Calculated properties

With r2SCAN, we obtain for Ca2ScAg2 (space group P4/mbm) a ρλ along the worst axis of 35.9 ×10⁻¹⁶ Ω m².

With r2SCAN, we obtain for Yb3Ge8 (space group P-1) a ρλ along the worst axis of 40.9 ×10⁻¹⁶ Ω m².

Calculations on Hf5CoZn4 (space group P4/mmm) with r2SCAN yield a ρλ along the worst axis of 35.4 ×10⁻¹⁶ Ω m² and a current spin polarisation P of 12 %.

With r2SCAN, we obtain for In2GaF8 (space group C2/m) a ρλ along the worst axis of 70.6 ×10⁻¹⁶ Ω m².

With r2SCAN, we obtain for PdSiSb (space group P2_1/c, No. 14) a ρλ along the worst axis of 133 ×10⁻¹⁶ Ω m².

With r2SCAN, we obtain for RhAgZn6 (space group Pmm2) a ρλ along the worst axis of 16.4 ×10⁻¹⁶ Ω m².

Calculations on Sn2Rh2SrBa (space group P4mm, No. 99) with r2SCAN yield a ρλ along the worst axis of 26.9 ×10⁻¹⁶ Ω m² and a current spin polarisation P of 12 %.

Calculations on GaCuIr (space group P-6m2, No. 187) with r2SCAN yield a ρλ along the worst axis of 12.0 ×10⁻¹⁶ Ω m².